Simulation summary

Crystal & Space group & Theory & net magnetization [Bohr magnetons per atom] \\
\hline
CaAu2Ge2 & I4/mmm & r2SCAN & 0.0 \\
LiInSeS & C2/m & r2SCAN+rVV10 & 0.0 \\
La3Ga3Al2O12 & Ia-3d & r2SCAN & 0.0 \\
BeNiP & #216 & r2SCAN & 0.0 \\